Within DFT (PBEsol), the (100) surface of PdGaAl (I4mm) (10.0 Å film) is found to have an average DOS within approximately ±0.2 eV of the Fermi level of 0.253 states/eV per atom.
Within r2SCAN+SOC, SrPtIn (001) (P2₁3, cubic) (10.5 Å film) is found to have an average DOS within approximately ±0.2 eV of the Fermi level of 0.483 states/eV per atom.
Within DFT (PBEsol), Sc₄RuCu₂Ga (10-10) (R-3m, rhombohedral) (5.3 Å film) is found to have an average DOS within approximately ±0.2 eV of the Fermi level of 0.788 states/eV per atom.
Au₂In (100) (Cmc2₁, orthorhombic) (8.8 Å film) was studied in vdW-DF-cx (remark: doubtful: the cells may differ in a second way, such as a distortion that only some of them made, so their differences needn't come from the stated change), where its average DOS within approximately ±0.2 eV of the Fermi level equals 0.394 states/eV per atom.
Within WC, Zr₂RuPd (110) (P4/mmm, tetragonal) (4.6 Å film) is found to have an average DOS within approximately ±0.2 eV of the Fermi level of 0.703 states/eV per atom.
Ag₂H₂F₅ (100) (Immm, orthorhombic) (5.3 Å film) was studied in hybrid DFT (HSE06), where its average DOS within approximately ±0.2 eV of the Fermi level equals 0.258 states/eV per atom.
LaPd2SbP (P4/nmm) was studied in DFT (LDA) (remark: doubtful), where its average DOS within approximately ±0.2 eV of the Fermi level equals 0.366 states/eV per atom.
W₄Cr₅ (110) (I4/mmm, tetragonal) (12.6 Å film) was studied in hybrid DFT (HSE06), where its average DOS within approximately ±0.2 eV of the Fermi level equals 0.523 states/eV per atom.
Within DFT (r2SCAN), NiBi₄ (P4/nbm, tetragonal) is found to have an average DOS within approximately ±0.2 eV of the Fermi level of 0.453 states/eV per atom.
VNbO₄ (001) (P2/c, monoclinic) (5.0 Å film) was studied in DFT (PBEsol), where its average DOS within approximately ±0.2 eV of the Fermi level equals 0.244 states/eV per atom, its spin polarization near EF equals 89.10 % and its maximum site-projected spin moment equals 1.271 μ_B.
Within rev-vdW-DF2, a sheet of 2H-VS2 (P63/mmc) (4 layers) is found to have an average DOS within approximately ±0.2 eV of the Fermi level of 0.515 states/eV per atom, a spin polarization near EF of -31.30 % and a maximum site-projected spin moment of 0.754 μ_B.
Within DFT (r2SCAN), TiVC (11-20) (R3m, rhombohedral) (4.5 Å film) is found to have an average DOS within approximately ±0.2 eV of the Fermi level of 0.837 states/eV per atom.